Calculations on K$_3$Na$_2$Au$_3$Hf$_4$O$_{12}$ (#12) with DFT-r2SCAN yield a ΔH$_f$ of -2.46 eV per atom.
With r2SCAN+rVV10, we obtain for NbTeI$_3$ (#13) a ΔH$_f$ of -0.55 eV per atom.